We ran DD-PBE0 on HSE06 geometries on a phosphorus atom occupying an aluminum lattice site (PAl) in α-Al₂O₃ in R3̄c (charge -1, spin 1/2, about C3 symmetry, nucleus: O with 3 Al at 1.78 to 1.88 Å, 2.62 Å from the atom with the most spin, mean of 3 alike) and found that its ¹⁷O isotropic hyperfine coupling constant is -18.6 MHz, its anisotropic part b of the ¹⁷O hyperfine interaction (A∥ = a_iso + 2b) is -4.23 MHz, its nuclear quadrupole coupling constant of ¹⁷O is 3.10 MHz and its N↑ − N↓ in the atom's Voronoi cell is 0.029 electrons.
We ran HSE06 on the nitrogen-vacancy pair (NO–VO) in ferroelectric orthorhombic HfO₂ (charge 0, spin 1/2, on the O site with 3 Hf at a mean 2.10 Å and the O site with 4 Hf at a mean 2.18 Å, about C1 symmetry, nucleus: O with 3 Hf at 2.04 to 2.13 Å, 3.23 Å from the atom with the most spin) (remark: the electron may be partly the host's own) and found that its ¹⁷O isotropic hyperfine coupling constant is -14.2 MHz, its anisotropic part b of the ¹⁷O hyperfine interaction (A∥ = a_iso + 2b) is -3.90 MHz, its nuclear quadrupole coupling constant of ¹⁷O is 1.46 MHz, its η_EFG is 0.77, its N↑ − N↓ in the atom's Voronoi cell is 0.050 electrons and its integrated s spin density inside the atomic PAW sphere is 0.002 electrons.
When the boron-magnesium pair (BSi–MgSi) in alpha-quartz SiO₂ (charge -2, spin 1/2, about C1 symmetry, nucleus: O with 1 B at 1.45 Å and 1 Si at 1.59 Å, 2.3 Å from the atom with the most spin) is calculated with PBEsol on HSE06 geometries, the ¹⁷O isotropic hyperfine coupling constant is -12.2 MHz, the anisotropic part b of the ¹⁷O hyperfine interaction (A∥ = a_iso + 2b) is -16.1 MHz, the nuclear quadrupole coupling constant of ¹⁷O is -5.10 MHz and the N↑ − N↓ in the atom's Voronoi cell is 0.096 electrons.